DFT results

c-[C(CHCH3)CHCH(O)CHCHCH]* + O* → c-[C(CHCH2)CHCH(O)CHCHCH]* + OH* on Mo(111) | rev-vdW-DF2 | C-H distance in the transition state (breaking bond) 1.50 Å | H-O distance in the transition state (forming bond) 1.25 Å | magnitude of the transition state's imaginary frequency (rigid slab) 1410 cm-1 | net Bader charge on the adsorbate in the transition state -2.54 e | zero-point correction to the forward barrier -0.16 eV
clean cobalt (0001) surface, ordered monolayer of the sulfonic acid C18H38O3S (R-SO3H → RSO3* + ½ H2, R = octadecyl), surface density 3.17 molecules per nm², 1 in each cell | rev-vdW-DF2 | number of gauche bonds in the tails 0 per cell | mean number of bonds to the surface 2 per molecule | mean bond length from the molecule's O to the surface's Co 1.99 Å